wurtzite AlN co-doped with Zn (16.7% of cation sites) and Zr (16.7% of cation sites), (0001) epitaxial film, biaxial strain of -1%, alloy modelled by one Al32Zn8Zr8N48 SQS, spatially uniform P reversal passing through hexagonal BN-like layers / r2SCAN (remark: not checked against measurements) / polarisation switching barrier 379.6 meV per formula unit / end-point energy difference of the switching path (final minus initial) at fixed dopant arrangement -7.9 meV per formula unit / half the switched polarization along c 124.5 μC/cm²
Y-doped polar orthorhombic HfO2 (Pca2₁) with Y on 6.25% of cation sites and charge-compensating vacancies on 1.56% of O sites, (001) film with ε_xx = ε_yy = +1% in the film plane, one Hf30Y2O63 SQS supercell, all polar units switched together via the tetragonal phase / r²SCAN+rVV10 (remark: not checked against measurements; the tetragonal structure is no minimum here, so the path may pass by others) / polarisation switching barrier 70.7 meV per formula unit / end-point energy difference of the switching path (final minus initial) at fixed dopant arrangement 16.9 meV per formula unit / half the switched polarization along c 46.0 μC/cm²
polar orthorhombic (Pca21) ZrO2 with La on 6.25% of the cation sites and Cl on 3.12% of the anion sites, stress-free, one quasi-random Zr30La2O62Cl2 cell, lowest unconstrained path found for polarization reversal in 32 formula units / HSE06 on r²SCAN+rVV10 geometries (remark: not checked against measurements; the saddle is unconfirmed) / polarisation switching barrier 58.7 meV per formula unit
vacancy-compensated Mg-doped wurtzite AlN (Mg on 12.5% of cation sites, vacancies on 4.17% of N sites), zero pressure, single Al42Mg6N46 SQS realization, uniform (no nucleation or domain walls) switching through the layered hexagonal structure / HSE06 on r²SCAN+rVV10 geometries (remark: not checked against measurements) / polarisation switching barrier 148.8 meV per formula unit
polar orthorhombic (Pca21) Hf0.5Zr0.5O2 with Y on 12.5% of the cation sites and compensating vacancies on 3.12% of the O sites, (111) film at 0% biaxial strain, one quasi-random Hf14Zr14Y4O62 cell, uniform polarization reversal with oxygen crossing the cation planes, through Pbcm / r2SCAN (remark: not checked against measurements) / polarisation switching barrier 178.6 meV per formula unit / end-point energy difference of the switching path (final minus initial) at fixed dopant arrangement 22.1 meV per formula unit / half the switched polarization along c 71.0 μC/cm²
Ti-doped polar orthorhombic ZrO2 (Pca2₁) with Ti on 12.5% of cation sites, (001) film with ε_xx = ε_yy = -2% in the film plane, one Zr28Ti4O64 SQS supercell, all polar units switched together via the tetragonal phase / r2SCAN (remark: not checked against measurements) / polarisation switching barrier 51.3 meV per formula unit / end-point energy difference of the switching path (final minus initial) at fixed dopant arrangement 3.2 meV per formula unit / half the switched polarization along c 59.2 μC/cm²
polar Pca2₁ phase of ZrO2 with 3.12 cat.% Mg and 6.25 cat.% Nb, all stresses relaxed to zero, one SQS model Zr29Nb2MgO64, homogeneous (not domain-wall) switching with polar and spacer layers swapped / r2SCAN (remark: not checked against measurements; another path to the same state is lower) / polarisation switching barrier 62.6 meV per formula unit
polar o-phase of Hf0.5Zr0.5O2 (Pca2₁), (101) layer under equibiaxial strain of +1%, one Hf16Zr16O64 special quasi-random cell, domain-wall-free switching with interchange of spacer and polar sublayers / LDA (remark: not checked against measurements; another path to the same state is lower) / polarisation switching barrier 114.7 meV per formula unit
Gd-doped polar orthorhombic Hf0.25Zr0.75O2 (Pca2₁) with Gd on 6.25% of cation sites and charge-compensating vacancies on 1.56% of O sites, all stresses relaxed to zero, one SQS model Zr23Hf7Gd2O63, homogeneous (not domain-wall) switching with polar and spacer layers swapped / r²SCAN+rVV10 (remark: not checked against measurements) / polarisation switching barrier 38.4 meV per formula unit / end-point energy difference of the switching path (final minus initial) at fixed dopant arrangement 17.4 meV per formula unit / half the switched polarization along c 47.9 μC/cm²
wurtzite AlN co-doped with Li (8.33% of cation sites) and Ti (16.7% of cation sites), zero pressure, single Al36Ti8Li4N48 SQS realization, uniform (no nucleation or domain walls) switching through the layered hexagonal structure / HSE06 on r²SCAN+rVV10 geometries (remark: not checked against measurements) / polarisation switching barrier 90.7 meV per formula unit
polar Pca2₁ phase of ZrO2 with 6.25 cat.% Y and 6.25 cat.% Nb, (001) layer under equibiaxial strain of +2%, one Zr28Y2Nb2O64 special quasi-random cell, domain-wall-free switching with interchange of spacer and polar sublayers / r2SCAN (remark: not checked against measurements) / polarisation switching barrier 6.5 meV per formula unit / end-point energy difference of the switching path (final minus initial) at fixed dopant arrangement -1.5 meV per formula unit / half the switched polarization along c 40.5 μC/cm²
oxygen-doped wurtzite Al0.75Sc0.25N (6.25% of the anion sites) with 2.08% compensating cation vacancies, (0001) epitaxial film, biaxial strain of +1%, alloy modelled by one Al35Sc12N45O3 SQS, spatially uniform P reversal passing through hexagonal BN-like layers / LDA (remark: not checked against measurements) / polarisation switching barrier 176.0 meV per formula unit / end-point energy difference of the switching path (final minus initial) at fixed dopant arrangement 8.9 meV per formula unit
polar orthorhombic Hf0.5Zr0.5O2 doped with 3.12% Sr (cation-site basis) with both compensating (1.56%) and uncompensated (1.56%) vacancies on the O sites, fully relaxed, one Zr16Hf15SrO62 SQS, uniform shift-across (SA) switching path through Pbcm, O passing through the cation planes / LDA (remark: not checked against measurements) / polarisation switching barrier 140.8 meV per formula unit / end-point energy difference of the switching path (final minus initial) at fixed dopant arrangement 7.9 meV per formula unit / half the switched polarization along c 65.9 μC/cm²
wurtzite GaN with Be on 4.17% of the cation sites and Hf on 4.17% of the cation sites, stress-free, one quasi-random Ga44Be2Hf2N48 cell, lowest unconstrained path found for polarization reversal in 48 formula units / PBEsol (remark: not checked against measurements) / polarisation switching barrier 107.7 meV per formula unit
Sn-doped polar orthorhombic ZrO2 (Pca2₁) with Sn on 6.25% of cation sites, (111) film, +2% biaxial strain, one Zr30Sn2O64 SQS, lowest-barrier unconstrained switching path found, 32 f.u. / LDA (remark: not checked against measurements; the saddle is unconfirmed) / polarisation switching barrier 18.9 meV per formula unit
polar orthorhombic HfO2 (Pca2₁) with C on 1.56% of anion sites, charge-compensated by vacancies on 1.56% of O sites, zero stress, Hf32CO62 supercell, homogeneous polarization switching via the tetragonal phase / r2SCAN (remark: not checked against measurements) / polarisation switching barrier 51.7 meV per formula unit / end-point energy difference of the switching path (final minus initial) at fixed dopant arrangement 0.0 meV per formula unit / half the switched polarization along c 46.2 μC/cm²